Simulation summary

formula  case  method  Cu–O distance in the transition state, breaking bond [Å]  TS imaginary mode frequency with a frozen slab (absolute value) [cm-1]  net Bader charge of the adsorbate at the transition state [e]  change in forward activation energy on including zero-point energy [eV]
elementary step CuO(hfac)* → hfac* + CuO* over Cu(111)  hfac: hexafluoroacetylacetonate  rev-vdW-DF2  2.64  35  -1.41  -0.04